compound, symmetry, case, method, remark, result
Ta3Zr2Si4 (010), "P21/c, monoclinic", 13.6 Å film, vdW-DF3-opt1, -, density of states within about 0.2 eV of the Fermi level 0.496 states/eV per atom
CaMgLa2, P4/mmm, "(110) surface, 8.5 Å film", WC, -, density of states within about 0.2 eV of the Fermi level 1.076 states/eV per atom
La3Pt2NiIn3, P-62m, -, HISS, -, density of states within about 0.2 eV of the Fermi level 0.637 states/eV per atom
In2NiDy (001), "Cmcm, orthorhombic", 7.4 Å film, DFT (PBEsol), -, density of states within about 0.2 eV of the Fermi level 2.230 states/eV per atom; spin polarisation near the Fermi level -72.94 %; largest spin moment on one atom 4.571 μB
Cu3Au2 (0001), "R-3m, rhombohedral", 3.6 Å film, r2SCAN+rVV10, "doubtful: the k-mesh, or the interpolation on it, may be too coarse", density of states within about 0.2 eV of the Fermi level 0.476 states/eV per atom
Cu4MnSc5, "P4/mmm, tetragonal", -, BEEF-vdW, -, density of states within about 0.2 eV of the Fermi level 0.883 states/eV per atom; spin polarisation near the Fermi level -20.22 %; largest spin moment on one atom 3.141 μB
GaCuSrN, "P4/nmm, tetragonal", -, OFR2, doubtful, density of states within about 0.2 eV of the Fermi level 0.276 states/eV per atom
CoPtGe, -, "slab model of the (010) surface, about 9 Å thick (on the ordered crystal's own axes), with Ru for the outermost Co", DFT (r2SCAN), -, density of states within about 0.2 eV of the Fermi level 0.684 states/eV per atom; spin polarisation near the Fermi level -33.47 %; largest spin moment on one atom 1.712 μB
Al5Ni2TaTi2 (100), "P4/mbm, tetragonal", 4.3 Å film, DFT (r2SCAN), -, density of states within about 0.2 eV of the Fermi level 0.784 states/eV per atom
Mg2Sr3Ba3, "Immm, orthorhombic", -, optB88-vdW, -, density of states within about 0.2 eV of the Fermi level 0.979 states/eV per atom
BiRhSr (010), "P21/m, monoclinic", 4.5 Å film, DFT (PBEsol), -, density of states within about 0.2 eV of the Fermi level 0.944 states/eV per atom
Al3NiMn2 (110), "P4/mmm, tetragonal", 3.9 Å film, DFT (r2SCAN), doubtful, density of states within about 0.2 eV of the Fermi level 0.515 states/eV per atom; spin polarisation near the Fermi level -13.11 %
IrRhAl2, Fm-3m, "(110) surface, 10.5 Å film", r2SCAN+SOC, -, density of states within about 0.2 eV of the Fermi level 0.384 states/eV per atom
Mn2YGe2 (100), "I4/mmm, tetragonal", 5.8 Å film, DFT (PBEsol), -, density of states within about 0.2 eV of the Fermi level 0.831 states/eV per atom; spin polarisation near the Fermi level -19.84 %; largest spin moment on one atom 2.778 μB
Ni3Sb2As2, P21/c, "(010) surface, 12.7 Å film", BEEF-vdW, -, density of states within about 0.2 eV of the Fermi level 0.609 states/eV per atom
VNi, -, "(110) film, about 9 Å thick ({100} on the underlying cubic axes)", DFT (PBEsol), -, density of states within about 0.2 eV of the Fermi level 1.277 states/eV per atom
InCu2Gd, -, "slab model of the (110) surface, about 9 Å thick, with Hf for the outermost Gd", hybrid DFT (HSE06), -, density of states within about 0.2 eV of the Fermi level 0.447 states/eV per atom; spin polarisation near the Fermi level 9.46 %; largest spin moment on one atom 7.142 μB
Al4Pd5Ta (110), "P4/mmm, tetragonal", 8.4 Å film, DFT (PBEsol), -, density of states within about 0.2 eV of the Fermi level 0.499 states/eV per atom
Mo3Ti (100), "Cmmm, orthorhombic", 9.4 Å film, DFT (LDA), -, density of states within about 0.2 eV of the Fermi level 1.060 states/eV per atom
Ga2IrTi5 (100), "I4/mmm, tetragonal", 6.8 Å film, DFT (PBEsol), -, density of states within about 0.2 eV of the Fermi level 1.428 states/eV per atom
WHfSi, -, "slab model of the (100) surface, about 10 Å thick", DFT (r2SCAN), -, density of states within about 0.2 eV of the Fermi level 0.554 states/eV per atom
Al5Co4Ru (110), "P4/mmm, tetragonal", 8.1 Å film, hybrid DFT (HSE06), -, density of states within about 0.2 eV of the Fermi level 0.364 states/eV per atom
Ag2CrO2, P-3m1, -, DFT (PBEsol), -, density of states within about 0.2 eV of the Fermi level 0.508 states/eV per atom; spin polarisation near the Fermi level 87.94 %; largest spin moment on one atom 2.303 μB
InCuRhZr, -, "slab model of the (110) surface, about 9 Å thick, with Au for the outermost Cu", hybrid DFT (HSE06), -, density of states within about 0.2 eV of the Fermi level 0.512 states/eV per atom